Relaxed structures from a DFT study of these cases:
- a 2-atom Co cluster on hydroxylated monoclinic HfO2(-111), with 2.3 terminal OH and 2.3 bridging OH per nm²
- a single Co adatom on hydroxylated monoclinic HfO2(-111), with 2.3 terminal OH and 2.3 bridging OH per nm²
- a 3-atom Co cluster on hydroxylated monoclinic HfO2(-111), with 2.3 terminal OH and 2.3 bridging OH per nm²
- a 4-atom Co cluster on hydroxylated monoclinic HfO2(-111), with 2.3 terminal OH and 2.3 bridging OH per nm²
- a 5-atom Co cluster on hydroxylated monoclinic HfO2(-111), with 2.3 terminal OH and 2.3 bridging OH per nm²
- a 6-atom Co cluster on hydroxylated monoclinic HfO2(-111), with 2.3 terminal OH and 2.3 bridging OH per nm²

They can include metastable forms and reference structures, such as a clean host or a free molecule. Learned potentials proposed many of the starting structures, and made any amorphous part.

A slab (Co2H12Hf36O78, net moment 4 μB), relaxed in PBEsol with the first 45 atoms held:
128
Lattice="11.8704 0 0 -4.9449 11.0328 0 0 0 29.8" pbc="T T F"
H 5.752 0.768 2.002
H 0.146 4.445 2.002
H 6.412 8.123 2.002
O 6.536 0.736 2.554
O 0.931 4.414 2.554
O 7.197 8.091 2.554
H 7.313 2.318 2.788
H 1.708 5.995 2.788
H -3.897 9.673 2.788
O 7.826 3.063 3.194
O 2.221 6.74 3.194
O -3.384 10.418 3.194
O 10.59 0.437 3.717
O 4.985 4.115 3.717
O -0.62 7.792 3.717
O 4.18 0.523 3.891
O -1.425 4.201 3.891
O 4.84 7.878 3.891
O 1.743 1.993 4.308
Hf 9.5 2.306 4.263
O 8.008 5.67 4.308
Hf 3.895 5.984 4.263
O 2.403 9.348 4.308
Hf -1.71 9.662 4.263
Hf 6.26 0.164 4.484
O 8.253 0.694 4.527
Hf 3.756 2.563 4.467
Hf 0.655 3.842 4.484
O 2.648 4.372 4.527
Hf -1.849 6.241 4.467
Hf 6.92 7.519 4.484
O -2.957 8.05 4.527
Hf 4.416 9.918 4.467
Hf 0.508 0.409 4.787
Hf 6.773 4.087 4.787
Hf 1.168 7.764 4.787
O 5.818 2.115 5.187
O 0.212 5.793 5.187
O 6.478 9.47 5.187
O -0.556 2.245 5.378
O 5.71 5.923 5.378
O 0.105 9.6 5.378
O 8.502 3.201 5.728
O 2.897 6.879 5.728
O -2.708 10.556 5.728
O 3.71 2.777 6.433
O -1.909 6.438 6.429
O 4.354 10.127 6.435
O 6.621 0.167 6.803
O 1.004 3.825 6.793
O 7.266 7.505 6.781
O 0.203 0.301 6.936
O 6.472 3.972 6.942
O 0.871 7.657 6.935
Hf 5.494 1.98 7.291
Hf -0.119 5.65 7.289
Hf 6.146 9.327 7.28
Hf 0.394 9.64 7.539
O 4.224 0.416 7.593
Hf -0.272 2.275 7.577
O -1.377 4.085 7.62
Hf 6.003 5.954 7.55
O 4.88 7.761 7.617
O 9.612 1.684 7.683
O 4.021 5.354 7.695
O -1.578 9.046 7.682
Hf -2.705 10.857 7.745
Hf 8.515 3.51 7.762
Hf 2.902 7.164 7.753
Hf 8.361 0.128 8.004
Hf 2.747 3.793 7.983
Hf -2.85 7.485 7.969
O 1.777 1.8 8.341
O 8.025 5.48 8.355
O 2.425 9.147 8.358
O 1.618 5.625 8.509
O -3.981 9.318 8.487
O 7.237 1.974 8.561
O 4.531 2.963 8.85
O -1.054 6.687 8.829
O 5.199 10.342 8.834
O -0.307 2.433 9.607
O 5.985 6.21 9.586
O 0.389 9.936 9.571
O 8.862 3.577 9.936
O 3.181 7.188 9.924
O -2.403 10.872 9.911
O -3.175 7.373 10.032
O 2.407 3.663 10.073
O 3.08 11.027 10.102
Hf 1.446 1.66 10.498
Hf 7.726 5.38 10.543
Hf 2.136 9.037 10.494
O 6.258 8.719 10.734
Hf 7.612 1.994 10.807
Hf 4.464 3.216 10.798
O -0.074 5.102 10.809
Hf 1.956 5.598 10.798
Hf -1.107 6.966 10.791
Hf -3.62 9.28 10.788
Hf 5.161 10.506 10.791
O 5.63 1.424 10.881
O 6.472 3.784 10.942
O 0.244 0.055 11.027
Hf 4.995 7.122 11.044
O 0.901 7.465 10.992
Hf -0.599 10.838 11.035
Hf -1.244 3.466 11.156
O 9.672 1.454 11.434
O 4.032 5.238 11.414
O -1.55 8.964 11.428
O 3.268 1.656 11.55
O 3.92 8.995 11.564
O -2.419 5.662 11.713
O 0.508 2.695 12.076
O 6.656 6.403 12.117
O 1.075 10.034 12.097
H 1.004 3.478 12.498
H 7.201 7.2 12.48
H 1.657 10.74 12.495
O 1.703 4.958 12.718
O 7.96 8.58 12.693
O 7.434 1.223 12.851
Co 9.07 4.293 12.948
Co 9.097 2.193 13.209
H 2.528 4.914 13.228
H -3.095 8.493 13.214
H 6.695 1.613 13.35

A slab (Co2H12Hf36O78, net moment 4 μB), relaxed in rev-vdW-DF2 with the first 45 atoms held:
128
Lattice="11.8704 0 0 -4.9449 11.0328 0 0 0 29.8" pbc="T T F"
H 5.752 0.768 2.002
H 0.146 4.445 2.002
H 6.412 8.123 2.002
O 6.536 0.736 2.554
O 0.931 4.414 2.554
O 7.197 8.091 2.554
H 7.313 2.318 2.788
H 1.708 5.995 2.788
H -3.897 9.673 2.788
O 7.826 3.063 3.194
O 2.221 6.74 3.194
O -3.384 10.418 3.194
O 10.59 0.437 3.717
O 4.985 4.115 3.717
O -0.62 7.792 3.717
O 4.18 0.523 3.891
O -1.425 4.201 3.891
O 4.84 7.878 3.891
O 1.743 1.993 4.308
Hf 9.5 2.306 4.263
O 8.008 5.67 4.308
Hf 3.895 5.984 4.263
O 2.403 9.348 4.308
Hf -1.71 9.662 4.263
Hf 6.26 0.164 4.484
O 8.253 0.694 4.527
Hf 3.756 2.563 4.467
Hf 0.655 3.842 4.484
O 2.648 4.372 4.527
Hf -1.849 6.241 4.467
Hf 6.92 7.519 4.484
O -2.957 8.05 4.527
Hf 4.416 9.918 4.467
Hf 0.508 0.409 4.787
Hf 6.773 4.087 4.787
Hf 1.168 7.764 4.787
O 5.818 2.115 5.187
O 0.212 5.793 5.187
O 6.478 9.47 5.187
O -0.556 2.245 5.378
O 5.71 5.923 5.378
O 0.105 9.6 5.378
O 8.502 3.201 5.728
O 2.897 6.879 5.728
O -2.708 10.556 5.728
O 3.705 2.773 6.449
O -1.917 6.429 6.445
O 4.348 10.12 6.45
O 6.623 0.164 6.818
O 1.006 3.821 6.809
O 7.27 7.499 6.797
O 0.2 0.297 6.955
O 6.47 3.968 6.96
O 0.867 7.652 6.953
Hf 5.493 1.982 7.314
Hf -0.119 5.651 7.311
Hf 6.148 9.328 7.303
O 4.224 0.413 7.629
Hf -0.272 2.269 7.61
Hf 6.001 5.949 7.578
Hf 0.393 9.633 7.566
O 9.61 1.675 7.696
O -1.378 4.083 7.659
O 4.018 5.345 7.702
O 4.881 7.758 7.651
O -1.582 9.035 7.688
Hf 8.514 3.501 7.779
Hf 2.899 7.156 7.771
Hf -2.707 10.848 7.763
Hf 8.359 0.114 8.031
Hf 2.743 3.783 8.017
Hf -2.854 7.473 8.003
O 1.782 1.793 8.374
O 8.027 5.47 8.393
O 2.427 9.139 8.388
O 1.614 5.618 8.544
O -3.985 9.312 8.521
O 7.234 1.969 8.595
O 4.54 2.97 8.892
O -1.049 6.685 8.871
O 5.204 10.34 8.875
O 5.975 6.181 9.632
O 0.377 9.902 9.614
O -0.312 2.415 9.653
O 8.857 3.565 9.993
O 3.184 7.176 9.962
O -2.402 10.86 9.951
O 2.401 3.648 10.128
O -3.184 7.361 10.084
O 3.073 11.008 10.145
Hf 1.447 1.647 10.545
Hf 2.136 9.021 10.542
Hf 7.725 5.366 10.593
Hf -1.106 6.952 10.845
O 6.254 8.696 10.773
Hf 5.159 10.496 10.846
O 5.625 1.396 10.89
Hf 7.609 1.969 10.857
Hf 4.466 3.201 10.857
O -0.077 5.077 10.85
Hf 1.952 5.581 10.875
Hf -3.624 9.266 10.862
O 6.478 3.766 11.031
O 0.24 0.045 11.086
Hf 4.984 7.107 11.103
O 0.901 7.451 11.054
Hf -0.605 10.819 11.094
Hf -1.257 3.45 11.23
O 9.659 1.44 11.499
O 4.031 5.22 11.481
O -1.553 8.945 11.496
O 3.266 1.639 11.629
O 3.914 8.98 11.641
O -2.423 5.638 11.772
O 0.504 2.657 12.151
O 6.647 6.375 12.193
O 1.071 10.011 12.168
H 0.987 3.404 12.614
H 7.176 7.146 12.583
H 1.646 10.696 12.595
O 1.692 5.014 12.818
O 7.947 8.632 12.79
O 7.42 1.271 12.921
Co 9.15 4.31 13.1
Co 9.134 2.178 13.344
H -3.131 8.578 13.349
H 6.679 1.652 13.424
H 2.492 5 13.367

A slab (Co3H12Hf36O78, net moment 5 μB), relaxed in r2SCAN+rVV10 with the first 45 atoms held:
129
Lattice="11.8704 0 0 -4.9449 11.0328 0 0 0 29.8" pbc="T T F"
H 5.752 0.768 2.002
H 0.146 4.445 2.002
H 6.412 8.123 2.002
O 6.536 0.736 2.554
O 0.931 4.414 2.554
O 7.197 8.091 2.554
H 7.313 2.318 2.788
H 1.708 5.995 2.788
H -3.897 9.673 2.788
O 7.826 3.063 3.194
O 2.221 6.74 3.194
O -3.384 10.418 3.194
O 10.59 0.437 3.717
O 4.985 4.115 3.717
O -0.62 7.792 3.717
O 4.18 0.523 3.891
O -1.425 4.201 3.891
O 4.84 7.878 3.891
O 1.743 1.993 4.308
Hf 9.5 2.306 4.263
O 8.008 5.67 4.308
Hf 3.895 5.984 4.263
O 2.403 9.348 4.308
Hf -1.71 9.662 4.263
Hf 6.26 0.164 4.484
O 8.253 0.694 4.527
Hf 3.756 2.563 4.467
Hf 0.655 3.842 4.484
O 2.648 4.372 4.527
Hf -1.849 6.241 4.467
Hf 6.92 7.519 4.484
O -2.957 8.05 4.527
Hf 4.416 9.918 4.467
Hf 0.508 0.409 4.787
Hf 6.773 4.087 4.787
Hf 1.168 7.764 4.787
O 5.818 2.115 5.187
O 0.212 5.793 5.187
O 6.478 9.47 5.187
O -0.556 2.245 5.378
O 5.71 5.923 5.378
O 0.105 9.6 5.378
O 8.502 3.201 5.728
O 2.897 6.879 5.728
O -2.708 10.556 5.728
O 3.694 2.783 6.436
O -1.898 6.449 6.431
O 4.364 10.142 6.434
O 6.615 0.152 6.798
O 1.013 3.814 6.794
O 7.276 7.515 6.778
O 0.204 0.304 6.94
O 6.473 3.979 6.947
O 0.87 7.652 6.946
Hf 5.469 1.991 7.313
Hf -0.096 5.65 7.296
Hf 6.148 9.338 7.293
Hf -0.271 2.284 7.547
Hf 6.001 5.964 7.541
Hf 0.395 9.634 7.546
O 4.223 0.401 7.59
O -1.377 4.092 7.614
O 4.877 7.774 7.584
O 9.617 1.686 7.681
Hf 8.515 3.504 7.743
O 4.041 5.351 7.718
O -1.582 9.04 7.679
Hf -2.697 10.855 7.748
Hf 2.909 7.154 7.758
Hf 8.356 0.119 7.985
Hf 2.773 3.779 8.034
Hf -2.844 7.48 7.97
O 8.048 5.488 8.334
O 1.746 1.801 8.372
O 2.443 9.149 8.351
O 7.236 1.96 8.525
O 1.644 5.607 8.495
O -3.979 9.314 8.501
O -1.056 6.675 8.843
O 4.499 2.912 8.867
O 5.193 10.358 8.857
O 6.034 6.342 9.548
O -0.307 2.524 9.603
O 0.404 9.896 9.586
O 8.838 3.543 9.908
O 3.21 7.221 9.937
O -2.389 10.881 9.891
O 8.013 0.01 10.108
O -3.161 7.368 10.075
O 2.458 3.631 10.181
Hf 1.443 1.68 10.501
Hf 7.748 5.413 10.469
Hf 2.153 9.024 10.486
Hf 7.586 1.995 10.738
O 6.483 3.84 10.7
O -0.015 5.07 10.757
Hf -1.106 6.896 10.8
O 6.271 8.807 10.77
Hf -3.613 9.309 10.8
Hf 5.142 10.602 10.816
O 5.598 1.389 10.861
Hf 4.537 3.232 10.921
Hf 1.97 5.615 10.904
O 0.229 0.122 10.999
Hf 5.034 7.213 11.026
O 0.894 7.461 10.98
Hf -1.267 3.493 11.061
Hf -0.601 10.772 11.072
O 4.17 5.33 11.407
O -1.54 8.923 11.417
O 9.586 1.579 11.455
O -2.344 5.356 11.568
O 3.929 9.058 11.58
O 3.103 1.37 11.745
O 0.416 2.741 12.129
O 6.708 6.404 12.081
O 1.083 9.976 12.128
H 0.943 3.47 12.535
H 7.229 7.136 12.501
O -3.884 8.722 12.729
H 1.552 10.553 12.74
O 7.32 2.37 12.821
O 1.933 5.163 12.771
Co 3.634 4.463 13.185
Co 3.658 2.256 13.26
H -3.092 8.682 13.271
H 8.061 2.178 13.403
Co 5.637 3.05 13.525
H 4.223 3.409 14.438

A slab (Co3H12Hf36O78, net moment 5 μB), relaxed in r2SCAN+rVV10 with the first 45 atoms held:
129
Lattice="11.8704 0 0 -4.9449 11.0328 0 0 0 29.8" pbc="T T F"
H 5.752 0.768 2.002
H 0.146 4.445 2.002
H 6.412 8.123 2.002
O 6.536 0.736 2.554
O 0.931 4.414 2.554
O 7.197 8.091 2.554
H 7.313 2.318 2.788
H 1.708 5.995 2.788
H -3.897 9.673 2.788
O 7.826 3.063 3.194
O 2.221 6.74 3.194
O -3.384 10.418 3.194
O 10.59 0.437 3.717
O 4.985 4.115 3.717
O -0.62 7.792 3.717
O 4.18 0.523 3.891
O -1.425 4.201 3.891
O 4.84 7.878 3.891
O 1.743 1.993 4.308
Hf 9.5 2.306 4.263
O 8.008 5.67 4.308
Hf 3.895 5.984 4.263
O 2.403 9.348 4.308
Hf -1.71 9.662 4.263
Hf 6.26 0.164 4.484
O 8.253 0.694 4.527
Hf 3.756 2.563 4.467
Hf 0.655 3.842 4.484
O 2.648 4.372 4.527
Hf -1.849 6.241 4.467
Hf 6.92 7.519 4.484
O -2.957 8.05 4.527
Hf 4.416 9.918 4.467
Hf 0.508 0.409 4.787
Hf 6.773 4.087 4.787
Hf 1.168 7.764 4.787
O 5.818 2.115 5.187
O 0.212 5.793 5.187
O 6.478 9.47 5.187
O -0.556 2.245 5.378
O 5.71 5.923 5.378
O 0.105 9.6 5.378
O 8.502 3.201 5.728
O 2.897 6.879 5.728
O -2.708 10.556 5.728
O 3.688 2.776 6.432
O -1.884 6.457 6.443
O 4.368 10.153 6.426
O 6.61 0.163 6.785
O 1.026 3.847 6.818
O 7.284 7.507 6.789
O 0.196 0.299 6.935
O 6.469 3.987 6.95
O 0.869 7.64 6.957
Hf 5.469 1.989 7.307
Hf -0.097 5.653 7.304
Hf 6.152 9.336 7.289
Hf -0.269 2.29 7.539
O 4.87 7.779 7.539
Hf 0.392 9.639 7.539
O 4.215 0.391 7.582
O -1.381 4.096 7.574
Hf 5.99 5.972 7.574
O 9.632 1.694 7.696
Hf 8.51 3.512 7.748
O 4.019 5.361 7.715
Hf 2.917 7.183 7.743
O -1.577 9.013 7.699
Hf -2.7 10.835 7.748
Hf 8.357 0.135 7.966
Hf 2.787 3.771 8.043
Hf -2.85 7.464 7.992
O 1.736 1.773 8.35
O 8.043 5.486 8.348
O 2.431 9.184 8.317
O 7.236 1.97 8.51
O -3.986 9.302 8.507
O 1.645 5.629 8.607
O 5.187 10.345 8.844
O 4.49 2.892 8.851
O -1.049 6.597 8.899
O -0.282 2.624 9.589
O 6.04 6.386 9.567
O 0.391 9.897 9.577
O 8.85 3.545 9.905
O 3.239 7.312 9.864
O -2.39 10.853 9.896
O 8.021 0.039 10.078
O 2.385 3.598 10.147
O -3.155 7.369 10.094
Hf 1.454 1.663 10.473
Hf 7.709 5.413 10.477
Hf 2.157 9.072 10.461
Hf 7.589 1.998 10.745
O 5.614 1.345 10.831
O 6.501 3.809 10.759
Hf 2.086 5.676 10.782
Hf -1.079 6.897 10.847
O 6.24 8.8 10.818
Hf -3.634 9.285 10.81
Hf 5.145 10.62 10.798
O 0.222 0.115 10.949
Hf 4.493 3.182 10.922
O 0.933 7.477 10.945
O 4.167 5.219 10.999
Hf -1.252 3.498 11.076
O 0.112 5.106 11.119
Hf 4.95 7.235 11.113
Hf -0.605 10.774 11.063
O -1.526 8.904 11.445
O 9.608 1.617 11.456
O -2.339 5.349 11.546
O 3.909 9.147 11.572
O 3.126 1.422 11.698
O 0.39 2.614 12.145
O 6.646 6.378 12.112
O 1.086 9.992 12.141
H 7.166 7.098 12.546
H 0.974 3.279 12.562
O 3.246 6.705 12.562
H 1.571 10.667 12.634
O -3.884 8.723 12.747
O 7.261 2.079 12.862
Co 3.764 4.781 12.982
H 2.845 7.365 13.137
Co 3.401 2.562 13.235
H -3.078 8.683 13.268
H 8.051 2.068 13.412
Co 5.562 2.939 13.378

A slab (Co3H12Hf36O78, net moment 5 μB), relaxed in r2SCAN+rVV10 with the first 45 atoms held:
129
Lattice="11.8704 0 0 -4.9449 11.0328 0 0 0 29.8" pbc="T T F"
H 5.752 0.768 2.002
H 0.146 4.445 2.002
H 6.412 8.123 2.002
O 6.536 0.736 2.554
O 0.931 4.414 2.554
O 7.197 8.091 2.554
H 7.313 2.318 2.788
H 1.708 5.995 2.788
H -3.897 9.673 2.788
O 7.826 3.063 3.194
O 2.221 6.74 3.194
O -3.384 10.418 3.194
O 10.59 0.437 3.717
O 4.985 4.115 3.717
O -0.62 7.792 3.717
O 4.18 0.523 3.891
O -1.425 4.201 3.891
O 4.84 7.878 3.891
O 1.743 1.993 4.308
Hf 9.5 2.306 4.263
O 8.008 5.67 4.308
Hf 3.895 5.984 4.263
O 2.403 9.348 4.308
Hf -1.71 9.662 4.263
Hf 6.26 0.164 4.484
O 8.253 0.694 4.527
Hf 3.756 2.563 4.467
Hf 0.655 3.842 4.484
O 2.648 4.372 4.527
Hf -1.849 6.241 4.467
Hf 6.92 7.519 4.484
O -2.957 8.05 4.527
Hf 4.416 9.918 4.467
Hf 0.508 0.409 4.787
Hf 6.773 4.087 4.787
Hf 1.168 7.764 4.787
O 5.818 2.115 5.187
O 0.212 5.793 5.187
O 6.478 9.47 5.187
O -0.556 2.245 5.378
O 5.71 5.923 5.378
O 0.105 9.6 5.378
O 8.502 3.201 5.728
O 2.897 6.879 5.728
O -2.708 10.556 5.728
O 3.689 2.774 6.436
O -1.891 6.453 6.443
O 4.367 10.14 6.424
O 6.607 0.161 6.776
O 1.021 3.844 6.81
O 7.283 7.502 6.796
O 0.201 0.3 6.935
O 6.468 3.987 6.948
O 0.864 7.639 6.952
Hf 5.478 1.987 7.301
Hf -0.104 5.653 7.3
Hf 6.155 9.335 7.289
Hf -0.269 2.289 7.537
Hf 0.394 9.636 7.533
O 4.219 0.4 7.597
O -1.384 4.095 7.587
Hf 5.989 5.967 7.582
O 4.878 7.775 7.563
O 9.633 1.696 7.694
O 4.014 5.362 7.702
Hf 2.917 7.185 7.743
O -1.577 9.015 7.699
Hf 8.505 3.508 7.756
Hf -2.696 10.837 7.751
Hf 8.356 0.136 7.958
Hf 2.776 3.781 8.032
Hf -2.852 7.46 7.999
O 2.429 9.178 8.31
O 1.746 1.778 8.35
O 8.031 5.48 8.366
O 7.229 1.966 8.499
O -3.977 9.304 8.508
O 1.639 5.627 8.586
O 5.2 10.356 8.828
O 4.52 2.949 8.859
O -1.057 6.603 8.892
O -0.261 2.63 9.58
O 6.003 6.3 9.598
O 0.39 9.891 9.566
O 8.811 3.542 9.921
O 3.244 7.29 9.861
O -2.386 10.877 9.914
O 8.026 0.019 10.045
O 2.407 3.605 10.132
O -3.171 7.354 10.101
Hf 1.452 1.679 10.477
Hf 7.697 5.388 10.512
Hf 2.159 9.074 10.467
O 5.578 1.358 10.791
Hf 7.587 1.939 10.796
Hf 2.056 5.693 10.771
Hf -1.094 6.893 10.841
O 6.243 8.784 10.789
Hf -3.635 9.285 10.806
Hf 5.152 10.619 10.782
O 0.234 0.111 10.937
Hf 4.514 3.17 10.889
O 0.915 7.487 10.932
O 6.514 3.764 10.989
Hf -1.262 3.496 11.061
O 0.098 5.112 11.075
O 4.16 5.19 11.115
Hf 4.946 7.231 11.133
Hf -0.586 10.753 11.053
O 9.665 1.612 11.399
O -1.535 8.9 11.435
O -2.344 5.347 11.556
O 3.924 9.148 11.557
O 3.178 1.484 11.712
O 0.359 2.609 12.127
O 6.654 6.402 12.126
O 1.107 10.031 12.106
O 3.208 6.774 12.531
H 7.173 7.129 12.547
H 1.618 10.797 12.489
O 7.332 1.289 12.71
H 0.935 3.19 12.669
O -3.896 8.75 12.748
Co 3.414 4.807 12.935
H 2.803 7.436 13.1
H 8.125 1.255 13.252
Co 3.19 2.539 13.268
H -3.096 8.709 13.279
Co 2.645 3.973 14.848

A slab (Co3H12Hf36O78, net moment 5 μB), relaxed in r2SCAN+rVV10 with the first 45 atoms held:
129
Lattice="11.8704 0 0 -4.9449 11.0328 0 0 0 29.8" pbc="T T F"
H 5.752 0.768 2.002
H 0.146 4.445 2.002
H 6.412 8.123 2.002
O 6.536 0.736 2.554
O 0.931 4.414 2.554
O 7.197 8.091 2.554
H 7.313 2.318 2.788
H 1.708 5.995 2.788
H -3.897 9.673 2.788
O 7.826 3.063 3.194
O 2.221 6.74 3.194
O -3.384 10.418 3.194
O 10.59 0.437 3.717
O 4.985 4.115 3.717
O -0.62 7.792 3.717
O 4.18 0.523 3.891
O -1.425 4.201 3.891
O 4.84 7.878 3.891
O 1.743 1.993 4.308
Hf 9.5 2.306 4.263
O 8.008 5.67 4.308
Hf 3.895 5.984 4.263
O 2.403 9.348 4.308
Hf -1.71 9.662 4.263
Hf 6.26 0.164 4.484
O 8.253 0.694 4.527
Hf 3.756 2.563 4.467
Hf 0.655 3.842 4.484
O 2.648 4.372 4.527
Hf -1.849 6.241 4.467
Hf 6.92 7.519 4.484
O -2.957 8.05 4.527
Hf 4.416 9.918 4.467
Hf 0.508 0.409 4.787
Hf 6.773 4.087 4.787
Hf 1.168 7.764 4.787
O 5.818 2.115 5.187
O 0.212 5.793 5.187
O 6.478 9.47 5.187
O -0.556 2.245 5.378
O 5.71 5.923 5.378
O 0.105 9.6 5.378
O 8.502 3.201 5.728
O 2.897 6.879 5.728
O -2.708 10.556 5.728
O 3.695 2.785 6.435
O -1.897 6.451 6.43
O 4.366 10.145 6.433
O 6.616 0.152 6.798
O 1.015 3.813 6.795
O 7.277 7.514 6.777
O 0.204 0.306 6.939
O 6.474 3.98 6.946
O 0.87 7.653 6.945
Hf 5.47 1.988 7.312
Hf -0.095 5.649 7.296
Hf 6.149 9.336 7.292
Hf -0.269 2.284 7.548
Hf 6.003 5.964 7.541
Hf 0.396 9.634 7.547
O 4.222 0.4 7.585
O -1.378 4.092 7.608
O 4.876 7.774 7.577
O 9.619 1.685 7.685
Hf 8.515 3.505 7.742
O 4.043 5.349 7.723
O -1.58 9.038 7.683
Hf -2.697 10.855 7.748
Hf 2.909 7.155 7.757
Hf 8.357 0.121 7.984
Hf 2.774 3.78 8.034
Hf -2.844 7.483 7.969
O 8.05 5.487 8.335
O 1.748 1.799 8.373
O 2.445 9.148 8.351
O 7.238 1.962 8.522
O 1.644 5.609 8.494
O -3.979 9.315 8.499
O -1.056 6.669 8.843
O 4.496 2.902 8.865
O 5.193 10.353 8.857
O 6.039 6.353 9.545
O -0.305 2.53 9.603
O 0.407 9.902 9.585
O 8.845 3.541 9.907
O 3.216 7.219 9.934
O -2.384 10.877 9.889
O 8.015 0.012 10.105
O -3.158 7.371 10.074
O 2.461 3.632 10.179
Hf 1.448 1.677 10.501
Hf 7.752 5.413 10.468
Hf 2.157 9.022 10.484
Hf 7.593 1.998 10.735
O 6.483 3.843 10.678
O -0.011 5.069 10.767
Hf -1.103 6.895 10.799
O 6.276 8.809 10.778
Hf -3.607 9.31 10.8
Hf 5.145 10.601 10.815
O 5.606 1.389 10.869
Hf 4.543 3.23 10.918
Hf 1.975 5.616 10.901
O 0.231 0.124 10.993
Hf 5.039 7.214 11.026
O 0.897 7.461 10.971
Hf -1.264 3.491 11.065
Hf -0.596 10.771 11.076
O 4.18 5.33 11.402
O -1.534 8.921 11.419
O 9.589 1.576 11.457
O -2.341 5.358 11.565
O 3.93 9.059 11.578
O 3.105 1.363 11.748
O 0.423 2.737 12.129
O 6.713 6.401 12.079
O 1.086 9.967 12.128
H 0.951 3.464 12.536
H 7.236 7.134 12.499
O -3.877 8.719 12.729
O 7.344 2.443 12.809
O 1.952 5.168 12.769
H 1.552 10.521 12.761
Co 3.654 4.466 13.17
Co 3.679 2.256 13.251
H -3.083 8.679 13.269
H 8.06 2.196 13.403
Co 5.647 3.079 13.518
H 4.237 3.429 14.428

A slab (Co3H12Hf36O78, net moment 5 μB), relaxed in PBEsol with the first 45 atoms held:
129
Lattice="11.8704 0 0 -4.9449 11.0328 0 0 0 29.8" pbc="T T F"
H 5.752 0.768 2.002
H 0.146 4.445 2.002
H 6.412 8.123 2.002
O 6.536 0.736 2.554
O 0.931 4.414 2.554
O 7.197 8.091 2.554
H 7.313 2.318 2.788
H 1.708 5.995 2.788
H -3.897 9.673 2.788
O 7.826 3.063 3.194
O 2.221 6.74 3.194
O -3.384 10.418 3.194
O 10.59 0.437 3.717
O 4.985 4.115 3.717
O -0.62 7.792 3.717
O 4.18 0.523 3.891
O -1.425 4.201 3.891
O 4.84 7.878 3.891
O 1.743 1.993 4.308
Hf 9.5 2.306 4.263
O 8.008 5.67 4.308
Hf 3.895 5.984 4.263
O 2.403 9.348 4.308
Hf -1.71 9.662 4.263
Hf 6.26 0.164 4.484
O 8.253 0.694 4.527
Hf 3.756 2.563 4.467
Hf 0.655 3.842 4.484
O 2.648 4.372 4.527
Hf -1.849 6.241 4.467
Hf 6.92 7.519 4.484
O -2.957 8.05 4.527
Hf 4.416 9.918 4.467
Hf 0.508 0.409 4.787
Hf 6.773 4.087 4.787
Hf 1.168 7.764 4.787
O 5.818 2.115 5.187
O 0.212 5.793 5.187
O 6.478 9.47 5.187
O -0.556 2.245 5.378
O 5.71 5.923 5.378
O 0.105 9.6 5.378
O 8.502 3.201 5.728
O 2.897 6.879 5.728
O -2.708 10.556 5.728
O 3.687 2.779 6.429
O -1.881 6.459 6.442
O 4.37 10.16 6.427
O 6.611 0.163 6.786
O 1.027 3.848 6.82
O 7.283 7.513 6.789
O 0.2 0.301 6.933
O 6.473 3.988 6.947
O 0.873 7.642 6.954
Hf 5.47 1.984 7.297
Hf -0.099 5.649 7.296
Hf 6.15 9.335 7.283
Hf -0.265 2.294 7.542
O 4.865 7.78 7.529
Hf 0.395 9.643 7.541
O 4.212 0.39 7.572
O -1.383 4.095 7.568
Hf 5.992 5.976 7.572
O 9.636 1.697 7.704
Hf 8.505 3.511 7.75
O 4.018 5.366 7.719
Hf 2.914 7.186 7.741
O -1.576 9.016 7.702
Hf -2.704 10.836 7.748
Hf 8.358 0.141 7.974
Hf 2.791 3.773 8.047
Hf -2.849 7.469 7.991
O 8.039 5.489 8.345
O 2.427 9.188 8.321
O 1.732 1.774 8.356
O 7.238 1.966 8.51
O -3.987 9.303 8.509
O 1.645 5.63 8.606
O 4.487 2.886 8.833
O 5.184 10.34 8.844
O -1.046 6.592 8.894
O -0.278 2.635 9.592
O 6.039 6.405 9.561
O 0.385 9.903 9.579
O 8.856 3.546 9.905
O 3.233 7.316 9.862
O -2.392 10.856 9.897
O 8.025 0.04 10.087
O -3.148 7.373 10.083
O 2.389 3.598 10.156
Hf 1.457 1.66 10.482
Hf 7.71 5.423 10.471
Hf 2.152 9.073 10.461
O 6.507 3.816 10.724
O 5.616 1.338 10.828
Hf 7.595 2.007 10.75
Hf 2.09 5.683 10.754
Hf -1.078 6.897 10.839
O 6.236 8.805 10.823
Hf -3.635 9.286 10.798
Hf 5.138 10.612 10.797
Hf 4.516 3.167 10.906
O 0.93 7.48 10.937
O 0.216 0.112 10.953
O 4.169 5.224 10.969
Hf -1.251 3.498 11.079
Hf 4.952 7.228 11.12
Hf -0.61 10.774 11.076
O 0.127 5.111 11.15
O 9.599 1.623 11.465
O -2.329 5.353 11.529
O -1.534 8.903 11.451
O 3.906 9.13 11.575
O 3.107 1.404 11.729
O 0.379 2.603 12.148
O 6.663 6.397 12.094
O 1.079 9.992 12.142
H 7.197 7.164 12.5
H 0.961 3.256 12.599
O 3.21 6.615 12.555
H 1.561 10.698 12.615
O 7.978 8.628 12.715
O 7.217 2.123 12.859
Co 3.92 4.73 12.919
Co 3.519 2.579 13.198
H 2.797 7.237 13.179
H -3.064 8.563 13.219
H 7.994 2.087 13.444
Co 5.543 3.024 13.38
